DFT results

Ca5Co3Si4O16 in P-1, triclinic was studied in r²SCAN, where its formation enthalpy equals -2.82 eV/atom.
BiSc7S5 in Cmcm, orthorhombic was studied in r2SCAN+rVV10, where its formation enthalpy equals -1.80 eV/atom.
BaMo3O10 in P2_1/c, monoclinic was studied in HSE06, where its formation enthalpy equals -2.16 eV/atom.
CaAl2Ge2 in P-3m1 was studied in HSE06 with spin-orbit coupling, where its reciprocal-space spacing of the Weyl points (WPs) closest to the Fermi level with the HSE06 hybrid functional equals 0.00 Å⁻¹ and its log10 conduction-band electron density (cm⁻³, HSE06, T = 300 K) equals 19.7.
Within HSE06, NaSi in C2/c is found to have a calculated band gap of 1.68 eV.
Within r²SCAN, NbVO5 in Pnma, orthorhombic is found to have a mass per unit volume of 3.22 g/cm3, a ΔE vs. competing phases of -35 meV per atom and an E_coh of 6.33 eV/atom.
Sb4S3 in R-3m, rhombohedral was studied in rev-vdW-DF2, where its mean atomic volume equals 26.2 A^3/atom.
Ba3SnO5 in Amm2, orthorhombic was studied in HSE06, where its calculated smallest direct band-gap energy Eg,dir equals 4.16 eV and its calculated energy gap including spin-orbit interaction equals 4.03 eV.
Rh5GeSi2 in Pbam, orthorhombic was studied in r²SCAN, where its mass per unit volume equals 9.80 g/cm3, its ΔE vs. competing phases equals 60 meV per atom, its E_coh equals 5.70 eV/atom and its total DOS at the Fermi energy equals 0.53 per eV per atom.
The (1 3 1) facet of LaSnH in Cmcm, orthorhombic was studied in r²SCAN, where its surface energy equals 0.77 J m⁻².
Within the study of adsorption in BEEF-vdW (on RPBE's structures), the (0 0 1) facet of Lu2NiAg in P4/mmm, tetragonal is found to have a standard deviation of the hydrogen adsorption energy over the BEEF-vdW ensemble of 0.07 eV, a standard deviation of the sulfur adsorption energy over the BEEF-vdW ensemble of 0.13 eV and a BEEF-vdW ensemble standard deviation of E_ads(H) − E_ads(S) of 0.12 eV.
CaMn2O4 in Pbcm, orthorhombic was studied in r2SCAN, with HSE06's ε∞, where its maximum phonon frequency ω_max at Γ (with NAC) equals 786 1/cm.